Computed values

formula  symmetry  system  method  result
HfNb2Si2  -  (100) film, about 10 Å thick (on the ordered crystal's own axes), with Ta for the outermost Nb  DFT-HSE06  density of states within about 0.2 eV of the Fermi level 0.486 states/eV per atom
TiFeIrGa  F-43m, #216  -  vdW-DF2  density of states within about 0.2 eV of the Fermi level 0.162 states/eV per atom; mean Fermi velocity 1.853 10⁵ m/s
Sc3GeS2  -  (001) film, about 11 Å thick ({110} on the underlying cubic axes), with Al for the outermost Sc  DFT-HSE06  density of states within about 0.2 eV of the Fermi level 0.322 states/eV per atom
TiWNi2Si2  P21/m, #11  (010) facet, 5.4 Å thick layer  GAM  density of states within about 0.2 eV of the Fermi level 0.834 states/eV per atom
Ti3Te  Pm-3m, #221  -  DFT-PBEsol  density of states within about 0.2 eV of the Fermi level 1.317 states/eV per atom
Pt2ZnSi2  C2/m, #12  (110) facet, 8.2 Å thick layer  N12  density of states within about 0.2 eV of the Fermi level 0.278 states/eV per atom
SrLaPt2As2  P-3m1, #164  (11-20) facet, 8.6 Å thick layer  r2SCAN+SOC  density of states within about 0.2 eV of the Fermi level 0.765 states/eV per atom
TaNb3Ti2C6  C2/m, #12  (110) facet, 8.9 Å thick layer  HLE17  density of states within about 0.2 eV of the Fermi level 0.343 states/eV per atom
LaPtAs  I41md  -  DFT-PBEsol  density of states within about 0.2 eV of the Fermi level 0.501 states/eV per atom; shear modulus (Hill average) 41.11 GPa; Young's modulus (Hill average) 110.5 GPa; elastic constant C11 164.2 GPa; elastic constant C12 85.84 GPa; elastic constant C13 89.09 GPa
Pd8Au2Te  C2/m, #12  (110) facet, 3.9 Å thick layer  DFT-PBEsol  density of states within about 0.2 eV of the Fermi level 1.292 states/eV per atom
SrTiSn3  P63/mmc, #194  (11-20) facet, 10.4 Å thick layer  r2SCAN+SOC  density of states within about 0.2 eV of the Fermi level 0.664 states/eV per atom
CuGePSe  R3m, #160  (11-20) facet, 5.8 Å thick layer  DFT-HSE06  density of states within about 0.2 eV of the Fermi level 0.307 states/eV per atom
Pd5Au2Zn2  C2/m, #12  (100) facet, 11.2 Å thick layer  r2SCAN+SOC  density of states within about 0.2 eV of the Fermi level 0.468 states/eV per atom
Pt2AuAg3  P-3m1  (0001) surface, 7.1 Å film  vdW-DF-cx  density of states within about 0.2 eV of the Fermi level 0.411 states/eV per atom
CeGaO3  Pnma  (001) surface, 8.1 Å film  DFT-PBEsol  density of states within about 0.2 eV of the Fermi level 1.473 states/eV per atom; spin polarisation near the Fermi level 87.05 %; largest spin moment on one atom 0.551 μB
V5Ru2Fe  I4/mmm, #139  (100) facet, 8.3 Å thick layer  DFT-HSE06  density of states within about 0.2 eV of the Fermi level 0.605 states/eV per atom